Simulation summary

Within PET-MAD-S 1.6 (machine-learned potential), the (110) surface plane of tetragonal Ag5La4Sr (space group P4/mmm, tetragonal) (10.7 Å thick film) (remark: doubtful: the cells may differ in a second way, such as a distortion that only some of them made, so their differences needn't come from the stated change) is found to have a surface formation energy of 0.72 J/m². The (11-20) surface of ScPd2AgGa2 (space group P-3m1) (8.8 Å film) was studied in MACE-MPA-0 (machine-learned potential), where its surface formation energy equals 1.09 J/m². The (001) surface plane of monoclinic YS2 (space group P21/c, monoclinic) (3.9 Å thick film) was studied in GGA-PBEsol, where its surface formation energy equals 0.55 J/m². Within WC, the (110) surface plane of cubic Tl2GeF6 (space group Fm-3m, cubic) (9.0 Å thick film) (remark: doubtful: it includes the strain energy of another functional's geometry) is found to have a surface formation energy of 0.14 J/m². Within r²SCAN+D4, the (100) surface plane of orthorhombic Cd5S3Se2 (space group Imm2, orthorhombic) (8.4 Å thick film) (remark: doubtful: it includes the strain energy of another functional's geometry) is found to have a surface formation energy of 0.49 J/m². The (110) surface plane of tetragonal ZnCaBa (space group I4mm, tetragonal) (13.6 Å thick film) was studied in HSE06 (remark: doubtful: it includes the strain energy of another functional's geometry), where its surface formation energy equals 0.40 J/m². The (101) surface plane of tetragonal Ga2Ca3O6 (space group I4/mmm, tetragonal) (11.1 Å thick film) was studied in r²SCAN+D3(BJ)-ATM, where its surface formation energy equals 1.01 J/m². The (100) surface plane of tetragonal In2ZnPd2 (space group P4/mbm, tetragonal) (10.3 Å thick film) was studied in r²SCAN, where its surface formation energy equals 1.37 J/m². The (100) surface plane of tetragonal Pd2LaMg2 (space group I4/mmm, tetragonal) (10.3 Å thick film) was studied in GGA-PBEsol, where its surface formation energy equals 1.07 J/m². Within BEEF-vdW, the (110) surface plane of cubic Zn2AuTi (space group F-43m, cubic) (8.8 Å thick film) (remark: doubtful: it includes the strain energy of another functional's geometry) is found to have a surface formation energy of 1.12 J/m². Within PBEsol+D3(BJ), the (100) surface of KP (space group P212121) (9.0 Å film) (remark: doubtful: it includes the strain energy of another functional's geometry) is found to have a surface formation energy of 0.64 J/m². The (100) surface plane of orthorhombic Au2SrSiSe4 (space group I222, orthorhombic) (6.6 Å thick film) was studied in HSE06, where its surface formation energy equals 0.25 J/m².